Simulation summary

Q: What does r²SCAN give for Cs2AlF5 in P4/mmm?
A: The density is 3.86 g/cm³, the energy above competing phases is -5 meV/atom and the cohesive energy is 4.68 eV/atom.

Q: What does r²SCAN+rVV10 give for Fr2CsTe2 in R-3m, No. 166?
A: The density is 5.34 g/cm³ and the energy above competing phases is 34 meV/atom.

Task: estimate the r²SCAN result for Ti2NbPb in P42/mmc, No. 131.
Answer: density 8.71 g/cm³, cohesive energy 4.73 eV/atom and states at Fermi level 1.05 per eV per atom

Task: estimate the r²SCAN result for sodium hexafluorophosphate in P21/c, No. 14.
Answer: density 2.67 g/cm³, energy above competing phases -125 meV/atom and cohesive energy 4.17 eV/atom
In experiments on NaPF6 (cubic, Fm-3m), the density is 2.505 g/cm³.

Task: estimate the r²SCAN+U+rVV10 result for manganese trichloride in C2/m, No. 12.
Answer: density 2.88 g/cm³ and energy above competing phases -25 meV/atom

Task: estimate the r²SCAN result for CsRbPa2Se6 in P21/m, No. 11.
Answer: density 5.55 g/cm³, energy above competing phases 27 meV/atom and cohesive energy 4.55 eV/atom

Q: What does r²SCAN give for KCuZrF7 in Cmcm, No. 63?
A: The density is 4.06 g/cm³, the energy above competing phases is 5 meV/atom and the cohesive energy is 4.89 eV/atom.

Task: estimate the r²SCAN+rVV10 result for K5As2 in R-3m, No. 166.
Answer: density 2.35 g/cm³, energy above competing phases 10 meV/atom and cohesive energy 2.01 eV/atom

Q: What does r²SCAN+U give for NiTiO(PO4) in C2/c, No. 15?
A: The density is 4.02 g/cm³.

Task: estimate the r²SCAN result for ZrOsTe in F-43m.
Answer: density 10.73 g/cm³, energy above competing phases 196 meV/atom and cohesive energy 5.91 eV/atom

Q: What does r²SCAN+rVV10 give for Rb2NiCl6 in P63mc, No. 186?
A: The density is 3.27 g/cm³, the energy above competing phases is 18 meV/atom and the cohesive energy is 3.09 eV/atom.

Q: What does r²SCAN give for MgSnO3 in R3c?
A: The density is 5.70 g/cm³ and the cohesive energy is 5.01 eV/atom.

Q: What does PBE give for lutetium oxyselenide in P-3m1, No. 164?
A: The density is 9.25 g/cm³, the energy above competing phases is -61 meV/atom and the cohesive energy is 6.45 eV/atom.

Q: What does r²SCAN+rVV10 give for Li6LuSb3 in R-3m, No. 166?
A: The density is 5.05 g/cm³, the energy above competing phases is 5 meV/atom and the cohesive energy is 3.10 eV/atom.

Q: What does r²SCAN+U give for Li2CoTcO4 in P-1, No. 2?
A: The density is 5.26 g/cm³ and the energy above competing phases is 20 meV/atom.

Task: estimate the PBE result for Ag2Se in P-4m2.
Answer: density 1.97 g/cm³, energy above competing phases 145 meV/atom and cohesive energy 2.51 eV/atom
As measured, Ag2Se (P212121) has a density of 8 g/cm³ and a cohesive energy of 2.91 eV per atom (heats of formation).

Q: What does r²SCAN+U give for Mn3CrO8 in C2/m, No. 12?
A: The density is 5.14 g/cm³ and the energy above competing phases is 10 meV/atom.

Q: What does r²SCAN give for CaGdReO6 in C222?
A: The density is 6.11 g/cm³ and the cohesive energy is 6.06 eV/atom.

Q: What does r²SCAN+rVV10 give for SnClF in Pnma?
A: The density is 4.35 g/cm³, the energy above competing phases is -5 meV/atom and the cohesive energy is 3.74 eV/atom.

Task: estimate the r²SCAN result for U2N2S in P-3m1.
Answer: density 10.49 g/cm³, cohesive energy 6.58 eV/atom and states at Fermi level 0.808 per eV per atom

Q: What does PBE give for TmFeNi3B4 in Pmn21, No. 31?
A: The density is 8.37 g/cm³, the energy above competing phases is 48 meV/atom and the states at Fermi level is 0.46 per eV per atom.

Q: What does PBEsol give for ScCr4Fe8 in I4/mmm, No. 139?
A: The density is 7.85 g/cm³ and the states at Fermi level is 1.25 per eV per atom.

Q: What does PBE give for RbAgHfTe3 in P21/m?
A: The density is 6.23 g/cm³, the energy above competing phases is -34 meV/atom and the cohesive energy is 3.60 eV/atom.

Q: What does r²SCAN give for GdZnAlGe2 in P3m1?
A: The density is 6.33 g/cm³, the energy above competing phases is -34 meV/atom, the cohesive energy is 3.87 eV/atom and the states at Fermi level is 0.13 per eV per atom.